First-principles data

With LDA, we obtain for MoVSTe₃ in #156 a net spin moment of 0.1 μ_B/atom.

With HSEsol, we obtain for VSnPtSe6 in P3m1 (+2% biaxial strain in the (0001) plane) a net spin moment of 0.2 μ_B/atom.

Calculations on Gd4Mn2P5 in P-3m1 with PBE+U yield a net spin moment of 3.0 μ_B/atom.

With GGA-PBEsol, we obtain for TiIn3O6 in R3 (+1.2% uniaxial strain along [11-20]) a net spin moment of 0.0 μ_B/atom.

With GGA-PBEsol, we obtain for ErGa₂ in #191 (+0.5% biaxial strain parallel to (101̄0)) a net spin moment of 0.8 μ_B/atom.

With RPBE, we obtain for CrFeHgZn in #99 (under an applied pressure of 8 GPa) (remark: not the ground state) a net spin moment of 1.4 μ_B/atom.

Calculations on Ni₃Fe in #166 (under an applied pressure of 6 GPa) with r²SCAN yield a net spin moment of 1.2 μ_B/atom. In experiments on Fe0.25Ni0.75 (Pm-3m) at ambient pressure, the saturation moment per atom is 1.22 μB (single crystal, 300 K, atomically ordered, volume magnetization).

With LDA, we obtain for ScMoMnCo in #99 a net spin moment of 0.2 μ_B/atom.

With revTPSS, we obtain for KCrAs₂O₇ in #5 a net spin moment of 0.3 μ_B/atom.

Calculations on Cr4SeTe3 in P4mm with LAK (remark: not the ground state) yield a net spin moment of 0.1 μ_B/atom.

Calculations on SnReS₃Se in #156 (under an applied pressure of 0.5 GPa) with HSEsol yield a net spin moment of 0.5 μ_B/atom.

Calculations on Fe₃AlH in #221 with GGA-PBEsol yield a net spin moment of 1.2 μ_B/atom.

With LDA, we obtain for SnVMoSe₆ in #156 a net spin moment of 0.1 μ_B/atom.

With WC, we obtain for Fe3NiB2 in Fmm2 a net spin moment of 0.8 μ_B/atom.

Calculations on a 2D slab of HfTiMoS₆ (in the HfSnMoS₆ lattice) with HSE yield a net spin moment of 0.2 μ_B/atom.

Calculations on La₃Al₅CrO₁₄ in #5 with r²SCAN yield a net spin moment of 0.1 μ_B/atom.